First-principles data

SiO2 on the polar faces of 4H-SiC, C atom (bonded to 1 C at 1.31 Å and 2 Si at 1.85 Å; bonded to the added C; 3.3 Å into the 4H-SiC from the interface at the Si face (0001) of 4H-SiC) at interstitial C (charge +1; spin moment 1 μB; 4.3 Å into the 4H-SiC from the interface at the Si face (0001) of 4H-SiC) in a stack
functional: HSE06
remark: one small model of the interface
q$_{IAO}$(C) in the ground state: -0.36 e